DFT results

According to HSE, a silver atom occupying a hafnium lattice site in HfZrO<sub>4</sub> [Pc] (polar orthorhombic phase, Hf and Zr in alternate (001) planes, charge 0, spin 1/2, about C1 symmetry, nucleus: O with 1 Ag at 2.06 Å, 2 Zr at 2.15 to 2.31 Å and 1 Hf at 2.19 Å, 2.64 Å from the atom with the most spin) has a principal ¹⁷O hyperfine value (smallest in size) of -1.37 MHz, a principal ¹⁷O hyperfine value (middle in size) of -1.65 MHz, a principal ¹⁷O hyperfine value (largest in size) of -10.5 MHz and a core-polarization part of the isotropic ¹⁷O hyperfine coupling of 2.30 MHz. According to HSE, the complex formed by a titanium atom occupying a magnesium lattice site and an aluminum atom occupying a magnesium lattice site in MgO (charge +1, spin 1, about C2v symmetry, nucleus: O with 6 Mg at 2.10 Å, 4.71 Å from the atom with the most spin, mean of 2 alike) has a principal ¹⁷O hyperfine value (smallest in size) of -0.31 MHz, a principal ¹⁷O hyperfine value (middle in size) of -0.31 MHz, a principal ¹⁷O hyperfine value (largest in size) of -0.69 MHz and a core-polarization part of the isotropic ¹⁷O hyperfine coupling of 0.02 MHz. At the HSE level, C on O's site next to Sc on Hf's site in monoclinic HfO2 [P21/c] (charge 0, spin 1/2, on the O site with 3 Hf at a mean 2.08 Å, about C1 symmetry, nucleus: O with 4 Hf at 2.16 to 2.24 Å, 2.64 Å from the atom with the most spin) shows a principal ¹⁷O hyperfine value (smallest in size) of -9.27 MHz, a principal ¹⁷O hyperfine value (middle in size) of -9.44 MHz, a principal ¹⁷O hyperfine value (largest in size) of -23.7 MHz and a core-polarization part of the isotropic ¹⁷O hyperfine coupling of 3.56 MHz. At the HSE level, the complex formed by a lanthanum atom occupying a zirconium lattice site and a germanium atom occupying a zirconium lattice site in monoclinic ZrO<sub>2</sub> [P2<sub>1</sub>/c] (charge 0, spin 1/2, about C1 symmetry, nucleus: O with 3 Zr at 2.13 to 2.18 Å and 1 O at 2.15 Å, with the most spin) (remark: a lower, rearranged state exists) shows a principal ¹⁷O hyperfine value (smallest in size) of 23.2 MHz, a principal ¹⁷O hyperfine value (middle in size) of 23.4 MHz, a principal ¹⁷O hyperfine value (largest in size) of -247 MHz and a core-polarization part of the isotropic ¹⁷O hyperfine coupling of 77.6 MHz. At the HSE level, the complex formed by a magnesium atom occupying an aluminum lattice site and a lanthanum atom occupying an aluminum lattice site in corundum (Al<sub>2</sub>O<sub>3</sub>) (charge 0, spin 1/2, about C1 symmetry, nucleus: O with 4 Al at 1.85 to 1.98 Å, 2.58 Å from the atom with the most spin) shows a principal ¹⁷O hyperfine value (smallest in size) of 1.10 MHz, a principal ¹⁷O hyperfine value (middle in size) of 1.15 MHz, a principal ¹⁷O hyperfine value (largest in size) of -10.4 MHz and a core-polarization part of the isotropic ¹⁷O hyperfine coupling of 2.98 MHz.